Calculated properties

Within DFT-HSE06, iridium substituting for silicon in beta-silicon nitride (#176) (net spin 0 μB at charge +1 and 1 μB at charge 0) is found to have a donor level (+/0) above E$_v$ of 1.60 eV and a donor level (+/0) below E$_c$ of 4.16 eV.
Within ωB97M-V without VV10//ωB97X-D3(BJ), gaseous Pt(CO)3(PH3) (name: tricarbonyl(phosphine)platinum) (remark: not checked against measurements) is found to have a static isotropic electronic polarizability α$_{iso}$ of 16.6 Å^3.
Within LAK on r²SCAN geometries, an In atom (bonded to 6 O; to 5 O without the defect; 3.29 Å from the defect) at interstitial H (charge -1; as H on metal; nearest metals In at 1.8 Å, Zn at 2.0 Å, Zn at 2.5 Å, Ga at 3.2 Å and Zn at 3.2 Å) in amorphous InGaZnO4 (cooled at 270 K/ps) (remark: such values missed their lab check, which had only other elements; a learned potential made the glass; usually not the lowest form at this charge; includes a lasting rearrangement of the glass; the sign means little, as η is near 1) is found to have a ¹¹⁵In NMR quadrupolar coupling parameter C_Q of 198 MHz.
Within r²SCAN ΔSCF on HSE06 geometries, an Al atom (bonded to 5 O at 1.83 to 1.96 Å; 1.6 Å from the defect's centre; 0.1 Å into the amorphous HfO2 from the interface) at an O vacancy (charge +2; 1.7 Å into the amorphous HfO2 from the interface) in a stack of bilayer of a-HfO$_2$ on top of a-Al$_2$O$_3$ (remark: atoms' shifts narrowly missed their lab check; one small model of the interface; includes a wider rearrangement of the stack; the frozen core made Al's shifts 12% off in test molecules; the band offset between the layers probably has the wrong sign) is found to have an Al 2p BE shift (reference: mean peak position inside the amorphous Al$_2$O$_3$, defect absent) of 0.85 eV.
An O vacancy (charge +1; the missing O was bonded to 3 Ga; nearest metals Ga at 1.7 Å, Ga at 1.9 Å, Ga at 2.3 Å, In at 3.5 Å and Ga at 3.7 Å) in amorphous In-Ga-O with In:Ga = 1:5 was studied in LAK on r²SCAN geometries (remark: not checked against measurements; a learned potential made the glass; this form is never the stable one in HSE06), where its standard deviation of the full EPR spectrum due to In, Ga and H hyperfine splittings equals 53.9 mT, its square root of the second central moment of the full EPR spectrum due to In, Ga and H hyperfine interactions without the nucleus contributing most equals 22.5 mT and its spin-density participation ratio normalised to a cell of about 180 atoms equals 0.043.
Within DFT-r2SCAN, an In atom (neighbours O at 2.07, 2.12, 2.13, 2.15 and 2.21 Å; nearest metal Ga at 3.16 Å; 6.45 Å from the defect) at an O vacancy holding one H (charge 0; as H on metal; the missing O was bonded to 1 In, 1 Ga and 1 Zn; nearest metals Ga at 1.8 Å, Zn at 1.9 Å, In at 2.7 Å, Zn at 3.0 Å and Zn at 3.3 Å) in amorphous InGaZnO_x (In/Ga/Zn molar ratio 2/1/2) (remark: not checked against measurements; a learned potential made the glass; it may ionize in a larger cell; this method's Ga and In couplings were 30 to 70% too small in two measured radicals; the isotropic part lacks core polarization; this form is never the stable one in HSE06) is found to have a Fermi contact term for ¹¹⁵In of 165 MHz, a principal ¹¹⁵In hyperfine coupling constant of least magnitude of 161 MHz, a ¹¹⁵In hyperfine interaction along the principal axis of second-strongest coupling of 161 MHz and a ¹¹⁵In hyperfine interaction along the principal axis of strongest coupling of 174 MHz.
Within RPBE//r²SCAN+rVV10, the reaction SiH3* → SiH2* + H* (decomposition of an adsorbed fragment; the group's H moves to a surface Si atom that is three or more bonds from its site, and its Si atom bonds to a surface Si atom that is two bonds from its site) at the two atoms of one dimer (Si-SiH3 and Si-H) on otherwise clean Si(001)-2×1 with its in-plane lattice constant strained by −3.0% (2.22 nm² cell) (remark: not checked against measurements) is found to have an energy of reaction to the product, lowest-energy site found of -0.72 eV.
Within optB88-vdW//rev-vdW-DF2, CH$_2$CNH* → CH$_2$CN* + H* on the Si-terminated NiSi$_2$(111) surface (remark: not checked against measurements) is found to have a reaction energy with each species adsorbed separately of 0.31 eV.
c-[C(CHCH$_3$)CHCHCHCHCH]* + O* → c-[C(CHCH$_2$)CHCHCHCHCH]* + OH* on Mo(110) was studied in harmonic transition-state theory on rev-vdW-DF2 (remark: this method missed its lab check on barriers), where its log10(k$_f$/s⁻¹) at 200 °C, per site at unit coverages equals 2.2, its log10(k$_f$/s⁻¹) at 300 °C, per site at unit coverages equals 4.1, its log10(k$_f$/s⁻¹) at 400 °C, per site at unit coverages equals 5.4 and its log₁₀(k_−1/s⁻¹), reverse step, per site with θ = 1 for each reacting adsorbate, T = 300 °C equals 7.9.
Within r²SCAN molecular dynamics, one impact of a neutral 15 eV Ar atom on rearranged form of amorphous SiO2 with F (incident along the normal, aimed at a point 0.1 Å from the highest Si atom, on a line that passes 0.89 Å from F 0.8 Å above the top and 0.10 Å from Si 0.4 Å below the top, slab at 0 K) (remark: one trajectory, not a mean; a learned potential made the glass) is found to have an Ar projectile depth at deepest penetration (from the topmost host atom, positive downward) of -1.19 Å, a shortest distance reached between the projectile and any fluorine atom of 1.79 Å, a shortest distance reached between the projectile and any oxygen atom of 2.08 Å and a shortest distance reached between the projectile and any silicon atom of 2.02 Å.
Within optB88-vdW//r²SCAN+rVV10, MoF6 adsorbed on (0001) surface of wurtzite CoO bearing 5.7 bridging OH groups per square nanometre, representing cobalt native oxide (1.40 nm² cell) (remark: not checked against measurements; includes a rearrangement of the surface; this method nearly closes the oxide's gap) is found to have an adsorption energy for molecular (undissociated) adsorption, negative if favorable of -2.87 eV.
Within rev-vdW-DF2, the reaction IrO(EtCp)* → Ir(EtCp)* + O* on Ir(211) is found to have a stretched Ir-O bond length in the TS geometry (bond breaking) of 2.45 Å, an absolute value of the transition-state imaginary frequency, frozen slab of 167 cm⁻¹, a Q$_{ads}$^TS (Bader, net) of -0.66 e and a ZPE correction to E$_a$,fwd of -0.03 eV.
The reaction GeH4(g) → GeH3* + H* (dissociative adsorption; GeH3 goes to the Ga adatom and H to the N rest atom) at an adatom and the nearest rest atom (bare Ga and bare N) on GaN (000$\bar{1}$) surface, 2×2, Ga adatoms, otherwise adsorbate-free (1.05 nm² cell) was studied in r²SCAN+rVV10, where its product-state bond length of the newly formed Ge–Ga bond equals 2.40 Å and its product-state bond length of the newly formed H–N bond equals 1.02 Å.
Within transition-state theory on CCSD(T)//PBE0-D3(BJ), the gas-phase reaction SiF3(NHiPr) → SiF3(NH2) + propene (remark: not checked against measurements) is found to have a decadic logarithm of k∞ in s⁻¹ at a temperature of 200 °C of -20.6, a decadic logarithm of k∞ in s⁻¹ at a temperature of 300 °C of -14.7 and a decadic logarithm of k∞ in s⁻¹ at a temperature of 400 °C of -10.5.
Within DFT-r2SCAN, SiGe (F-43m) with P on 0.926% of the Ge sites (2.2×10²⁰ cm⁻³) (ordered alloy, periodic array of neutral dopants, at the undoped r2SCAN lattice, no spin-orbit coupling) (remark: the same calculation in HSE06 missed its lab check) is found to have a height of the Fermi level above the valence band top of 0.865 eV, a m*$_{opt}$ (electrons) of 0.322 mₑ and a ħω_p of 0.963 eV.
Within DFT-HSE06, chromium substituting for zinc in zinc telluride (#216) (remark: this method missed its lab check on levels) is found to have a ZPL position for hole capture by a center of charge -1 of 1.27 eV, a lattice reorganization energy λ (h⁺ capture, initial q = -1) of 0.13 eV, a peak emission energy E$_{em}$ for hole capture at charge -1 (if radiative) of 1.14 eV and an emission bandwidth at 300 K for hole capture by a center of charge -1 of 0.19 eV.